Q: What does r²SCAN give for tetragonal Ca$_5$Au$_4$Ga [P4/mmm]?
A: The interband ε2 (0.5 eV) is 57, the interband ε2 (0.75 eV) is 29, the interband ε2 (1 eV) is 12, the interband ε2 (1.25 eV) is 6.3, the interband ε2 (1.5 eV) is 4.9 and the interband ε2 (2 eV) is 4.1.

Task: estimate the r²SCAN result for orthorhombic Ca$_3$MgPd$_3$ [Cmcm].
Answer: interband ε2 (3 eV) 6.2 and interband ε2 (5 eV) 4.1